Computed values

According to optB88-vdW//rev-vdW-DF2, NH2/RhSi(011) adlayer system with Si termination (MnP-type, b < a < c) (periodic surface cell of 1.58 square nanometres) (remark: not checked against measurements; the surface itself rearranges; may be far too high, as forms that rebuild the surface were set aside) has an average formation energy per adsorbed species at 13.9 per square nanometre, relative to NH3 and H2 in the gas phase of -0.15 eV.
At the RPBE//rev-vdW-DF2 level, Br adatom overlayer on Si-terminated MoSi2(112) (tetragonal phase) (periodic surface cell of 1.24 square nanometres) (remark: not checked against measurements; the surface itself rearranges; may be far too high, as forms that rebuild the surface were set aside) shows an average formation energy per adsorbate at a coverage of 10.5 nm⁻², relative to gas-phase Br2 of -0.64 eV.